Computed values

Co4Si (I4/m), uniaxial strain ε = -1% along [001]
functional: r²SCAN
minimum optical phonon frequency ω_min at the Γ point (imaginary modes negative): 181.5 cm^-1